DFT results

Calculations on CoCp2 adsorbed on Co/Si-terminated CoSi(100) precovered with 20.5 Co per nm² (1.56 nm² cell) with rev-vdW-DF2 (remark: it may split as it lands) yield a minimum bond length from adsorbed-species carbon to surface cobalt of 2.06 Å, a length of the longest Co-C bond within the adsorbed species of 2.18 Å and a d_max(C-C) within the adsorbate of 1.50 Å.

With rev-vdW-DF2, we obtain for adsorbed CH2C(O)CHC(CH2)O on Co(0001) a minimum bond length from adsorbed-species carbon to surface cobalt of 2.00 Å, a minimum bond length from adsorbed-species oxygen to surface cobalt of 2.02 Å, a d_max(C-C) within the adsorbate of 1.46 Å and an intramolecular C–O bond length of the adsorbed species of 1.35 Å.

With rev-vdW-DF2, we obtain for CH3C(NH)NH2 adsorbed on Al/Co-terminated CoAl(110) a minimum bond length from adsorbed-species carbon to surface cobalt of 2.04 Å, a minimum bond length from adsorbed-species nitrogen to surface aluminum of 1.99 Å, a minimum bond length from adsorbed-species nitrogen to surface cobalt of 1.99 Å, a d_C–C of the adsorbed species of 1.51 Å and a length of the longest C-N bond within the adsorbed species of 1.48 Å.